{"formula": "initially bare tetragonal SrTiO3(001), TiO2-ended, after adsorbing 14.9 HCl per nm²", "case": "removal of one surface atom as SrCl2(g), 1.21 nm² cell", "xc": "HSE06//r2SCAN+rVV10", "remark": "not checked against measurements; a rebuilt layer, which a real surface needn't reach; an upper bound", "removal energy at the easiest site found, with any ligands taken from the surface [eV]": 3.10}
{"formula": "bare Co(0001) surface", "case": "surface Co atom (bonded to 9 Co, and to Mo of the adsorbate; level with the adsorbate-free surface's top heavy atom; one of 2 alike) beside the adsorbed product of the step MoCl3* → MoCl2* + Cl* (earlier: MoCl5 dissociates at its bond to Cl, then the fragment gives Cl to the face), adsorbed at an areal density of 1.19/nm²", "xc": "PBEsol ΔSCF on r2SCAN+rVV10 geometries", "remark": "its lab check passed, but had no case like this; the product may have lower forms; about the mean of a spin-split line", "ΔEB(Co 2p3/2) relative to the substrate line [eV]": 0.32}
{"formula": "ZnSe (F-43m) with P on 6.25% of the Se sites (1.4×10²¹ cm⁻³)", "case": "periodic array of neutral dopants, at the undoped r2SCAN lattice, no spin-orbit coupling", "xc": "HSE06 on r2SCAN geometries", "remark": "not checked against measurements", "distance of EF below the VB edge (undoped host, equal number of holes, jellium countercharge) [eV]": 0.238}
{"formula": "pristine (1̄11) facet of m-ZrO₂", "case": "C atom (in C3H9Si; bonded to 3 H and Si; one of 3 alike) of reacted SiMe3(OMe) (split into C3H9Si (on O) and CH3O (on Zr)), adsorbed at an areal density of 0.75/nm²", "xc": "HSE06 ΔSCF on r2SCAN+rVV10 geometries", "remark": "its lab check passed, but had no case like this; other products may be lower", "binding energy Eb of the carbon 1s level with respect to the vacuum level of the surface without adsorbates (calibrated to one measured line) [eV]": 289.62}
{"formula": "H_i in a-In-Si-Zn-O (In:Si:Zn = 3:1:2)", "case": "model 4 (145 atoms/cell)", "xc": "DD-PBE0 + transition-state theory with r2SCAN prefactors", "remark": "a learned potential made the glass; the activation energy is too high, to judge by measurements on In-Ga-Zn oxides", "log10 of the defect diffusivity in cm²/s, charge +1, 100 °C": -16.5, "log10 of the defect diffusivity in cm²/s, charge +1, 200 °C": -13.3, "log10 of the defect diffusivity in cm²/s, charge +1, 300 °C": -11.3, "log10 of the defect diffusivity in cm²/s, charge +1, 400 °C": -9.9}
{"formula": "diamond-cubic Ge", "sg": "No. 227", "case": "indium-aluminum pair (In_Ge–Al_Ge), μ_tot(q = -1) = 1 μB, μ_tot(q = -2) = 0 μB", "xc": "r2SCAN meta-GGA", "remark": "the pair isn't bound at some charges; this method missed its lab check", "charge-state transition level (2−/−) referenced to the VBM [eV]": 0.30, "charge-state transition level (2−/−) under the CBM [eV]": 0.15}
{"formula": "monoclinic HfO2", "sg": "P21/c", "case": "Al on Hf's site next to Lu on Hf's site, charge -2, atom: Al with 6 O at 1.86 to 2.11 Å, part of the defect", "xc": "r2SCAN meta-GGA", "ground-state Bader charge of Al [e]": 2.53}
{"formula": "Si_Ga defect near the interface of Si₃N₄ with the polar faces of Al₀.₂₅Ga₀.₇₅N", "case": "d = 1.5 Å from interface 2 into Al₀.₂₅Ga₀.₇₅N, (0001̄) N-face of Al₀.₂₅Ga₀.₇₅N abutting Si₃N₄, NN: 4 N", "xc": "TASK", "remark": "one site in one model; shallow levels aren't counted", "charge state stable throughout the band gap of Al₀.₂₅Ga₀.₇₅N [e]": 1}